DFT results

| Formula | Space group | System | Functional | Remark | Result |
|---|---|---|---|---|---|
| tetragonal SiGe | I-4, no. 82 | - | MS2 | - | harmonic average of the effective mass of holes over crystal directions 0.192 m₀ |
| monoclinic C5H4F2OS2 | C2/c, no. 15 | - | r2SCAN+D3(BJ) | doubtful | harmonic average of the effective mass of holes over crystal directions 3.705 m₀ |
| monoclinic C2H4N2S2 | P21/c, no. 14 | at 1 GPa | r2SCAN+D3(BJ) | doubtful | harmonic average of the effective mass of holes over crystal directions 2.531 m₀ |
| Ba2InGaO5 | Cm | +1% biaxial strain in the (001) plane, other dimensions held | r²SCAN | - | harmonic average of the effective mass of holes over crystal directions 3.373 m₀; total energy per atom referenced to zero strain 1.953 meV atom⁻¹; direction-averaged in-plane stress σ_ip (positive for tension) 2.242 GPa |
| monoclinic C8H18N4O6 | P21/c, no. 14 | at 0.5 GPa | r2SCAN+D3(BJ) | doubtful | harmonic average of the effective mass of holes over crystal directions 6.042 m₀ |
| trigonal NaLiZnS2 | P3m1, no. 156 | +0.75% biaxial strain in the (0001) plane | PBEsol | - | harmonic average of the effective mass of holes over crystal directions 0.687 m₀; total energy per atom referenced to zero strain 0.708 meV atom⁻¹; direction-averaged in-plane stress σ_ip (positive for tension) 0.834 GPa |
| orthorhombic Ge2Si3 | Imma, no. 74 | +1% biaxial strain in the (010) plane | PBEsol | doubtful: the gap is so narrow that the bands may be inverted | harmonic average of the effective mass of holes over crystal directions 0.148 m₀ |
| orthorhombic BaSrZr2O6 | Amm2, no. 38 | - | PBEsol | doubtful | harmonic average of the effective mass of holes over crystal directions 1.310 m₀ |